DFT results

## TiMoS₄ in P6̄m2
rev-vdW-DF2 results
density of states within about 0.4 eV of the Fermi level: 0.214 states/eV per atom